First-principles data

crystal & case & method & result \\
\hline
CuPt-ordered GaP0.5As0.5 & (11-20) surface plane, 8.0 Å thick film & HSE06@PBE & electron affinity 3.71 eV \\
orthorhombic magnesium germanium nitride & neutral nitrogen monovacancy (site 1 of 2), 32 atoms per supercell & DFT (LDA) & mean outward shift of the defect site's first shell of neighbours -0.021 Å; largest shift of a host atom 0.113 Å \\